{"compound": "lanthanum neodymium oxide (La4Nd2O9)", "space_group": "P-3m1, no. 164", "method": "G0W0 from r²SCAN", "remark": "4f levels left out", "quasi-particle gap from single-shot GW [eV]": 5.91}
{"compound": "rubidium indium telluride (Rb7InTe4)", "space_group": "R-3m, no. 166", "method": "G0W0 from r²SCAN", "quasi-particle gap from single-shot GW [eV]": 2.96}